DFT results

[SevenNet-l3i5 (machine-learned potential)] Ni7V (P-6m2): elastic tensor component C44 = 59.04 GPa, Poisson's ratio from the Hill-averaged bulk and shear moduli = 0.361, vL (polycrystal) = 6.040 km/s, transverse acoustic velocity vT in polycrystalline form = 2.815 km/s, Debye temperature from elastic constants = 426.2 K
[optB88-vdW] CrFe3Se4 (P-43m): DOS within ~0.2 eV of EF = 1.202 states/eV per atom, spin polarisation in the vicinity of the Fermi level = -50.33 %, largest atomic spin magnetic moment = 2.548 μ_B